Calculated properties

Crystal & Space group & System & Functional & Remark & E$_{FS}$(NH$_{3}$ dissociation, adjacent fragments, r²SCAN) [eV] \\
\hline
tetragonal ThGaY$_{4}$S$_{4}$ & I4/m & (310) slab & r²SCAN & on (310), N next to Th, H to Ga, Th and Y & -1.19 \\
HfTi5C4N2 & P3m1 & (01-14) surface & r²SCAN & on the first side of (01−14), N next to Hf, H to C & -1.01 \\
monoclinic La$_{4}$GeN$_{3}$ & P2$_{1}$/m & (101) slab & r²SCAN & on (101), N next to La, H to N & -0.99 \\
monoclinic TiHf$_{5}$C$_{6}$ & C2/m & (131) slab & r²SCAN & on (131), N next to Hf, H to C & -0.56 \\
rhombohedral Ba$_{4}$As$_{2}$Br & R$\bar{3}$m & (10$\bar{1}$10) slab & r²SCAN & on (1 0 −1 10), N next to Ba, H to As & -0.22 \\
rhombohedral TiHfC$_{2}$ & R$\bar{3}$m & (10$\bar{1}$4) slab & r²SCAN & on (10−14), N next to Hf, H to C & -0.58 \\
hexagonal Sc$_{2}$CSe & P6$_{3}$/mmc & (10$\bar{1}$2) slab & r²SCAN & on (10−12), N next to Sc, H to C & -2.68 \\
tau1-Al$_{3}$Fe$_{3}$Si$_{2}$ & - & (10$\bar{1}$) slab & r²SCAN & on (10−1), N next to Al, H to Fe & -1.06 \\
orthorhombic VCa$_{3}$As$_{3}$ & Pnma & (100) slab & r²SCAN & on (100), N next to Ca, H to As & -0.26 \\
CoNiB2 & P21/m & (210) surface & r²SCAN & on (210), N next to B and Ni, H to B and Co & -0.93 \\
CaMg6Cu6 & Immm & (011) surface & r²SCAN & on the CaCu2 side of (011), nearest to Cu & -0.99 \\
tetragonal CuLaGeO & P4/nmm & (102) slab & r²SCAN & on (102), nearest to La and O & -0.22 \\
tetragonal Ga$_{4}$Ni$_{8}$Fe$_{2}$TiGe & P4/mmm & (110) slab & r²SCAN & on the TiNi4Ga2Ge side of (110), next to Ni and Ti & -1.41 \\
orthorhombic TiHfBC & Cmcm & (010) slab & r²SCAN & on the Ti side of (010), next to Ti & -2.58 \\